Computed values

formula & case & theory & remark & result \\
\hline
the reaction Sc(Me-amd)* + H* → Sc* + HMe-amd* on Al/Sc-terminated Al3Sc(111) & HMe-amd: N,N'-dimethylacetamidine, Me-amd: N,N'-dimethylacetamidinate & harmonic transition-state theory on optB88-vdW//rev-vdW-DF2 & the same calculation in rev-vdW-DF2 missed its lab check on barriers; the saddle is only one stage's, and another may be higher; the barrier may be too low, as DFT didn't follow the whole path; DFT didn't follow the whole path & log10 of the forward reaction rate per site in s⁻¹ at unit coverages and 200 °C -15.5; log10 of the forward reaction rate per site in s⁻¹ at unit coverages and 300 °C -10.8; log10 of the forward reaction rate per site in s⁻¹ at unit coverages and 400 °C -7.5; log10 of the reverse rate constant in s⁻¹ at 300 °C, per site at unit coverages 6.8 \\
the reaction SiO* → O* + Si* on Al/Rh-terminated RhAl(110) & - & RPBE//rev-vdW-DF2 & not checked against measurements & reaction energy with each species adsorbed separately 0.55 eV \\